[AM05] trigonal Ru3IrCo3 (space group P3m1): N(E) within ~0.4 eV of EF = 1.124 states/eV per atom, spin polarisation in the vicinity of the Fermi level = -11.53 %, maximum local spin moment = 1.683 μB
[DFT (PBEsol)] BaMgCu (space group P4/nmm), neutral Cu vacancy, 24-atom cell: N(E) within ~0.4 eV of EF = 0.756 states/eV per atom
[vdW-DF2] monoclinic Cu4ZnAl (space group C2/m), Ga atom occupying a Zn lattice site (GaZn), 1 in every 6 substituted (remark: doubtful): N(E) within ~0.4 eV of EF = 0.259 states/eV per atom
[DFT (r2SCAN)] cubic Ti3Sn (space group Pm-3m), Ge atom occupying a Sn lattice site (GeSn), 1 in every 8 substituted: N(E) within ~0.4 eV of EF = 1.312 states/eV per atom
[DFT (PBEsol)] rhombohedral LiIrPb2O6 (space group R3), Bi atom occupying a Pb lattice site (BiPb) (site 2 of 2), 1 in every 8 substituted: N(E) within ~0.4 eV of EF = 0.390 states/eV per atom
[DFT (PBEsol)] PtSbTe (space group P213), Cu substituting for Pt, 1 in 8: N(E) within ~0.4 eV of EF = 0.416 states/eV per atom
[WC] hexagonal TiCr6P4 (space group P-6m2): N(E) within ~0.4 eV of EF = 1.041 states/eV per atom
[HSE12s] rhombohedral Sn3Si5Ge8 (space group R3m), Sb atom occupying a Ge lattice site (SbGe) (site 5 of 8), 1 in every 24 substituted: N(E) within ~0.4 eV of EF = 0.129 states/eV per atom
[DFT (r2SCAN)] La4RuCu3 (space group Pmm2): N(E) within ~0.4 eV of EF = 0.799 states/eV per atom, arithmetic mean of the Voigt and Reuss shear moduli = 14.28 GPa, Hill Young's modulus EH = 39.39 GPa, ν_VRH = 0.379, longitudinal wave velocity of the polycrystalline aggregate = 3.208 km s⁻¹, isotropic aggregate VS = 1.416 km s⁻¹
[TPSS] rhombohedral Mo3Si5C8 (space group R3m): N(E) within ~0.4 eV of EF = 0.359 states/eV per atom
[DFT (PBEsol)] Hf4InN (space group P2/m), Sn substituting for Hf (site 3 of 5), 12.5% Sn (remark: doubtful: the average over energy may be far from the value at the Fermi level itself, and can even change the other way): N(E) within ~0.4 eV of EF = 0.564 states/eV per atom
[HISS] tetragonal BaSr2Zn (space group P4mm), neutral Sr vacancy (VSr) (12-fold site), calculated in a cell of 32 atoms: N(E) within ~0.4 eV of EF = 0.929 states/eV per atom